Computed values

crystal, symmetry, method, result
RhCo, P3m1, DFT-LDA, density of states within about 0.4 eV of the Fermi level 1.370 states/eV per atom; spin polarisation near the Fermi level 0.71 %; largest spin moment on one atom 1.683 μB
monoclinic HfWO5 (hafnium tungsten oxide), "Pm, #6", DFT (PBEsol), shortest distance from W to its first shell of neighbours 1.791 Å; longest distance from W to its first shell of neighbours 2.081 Å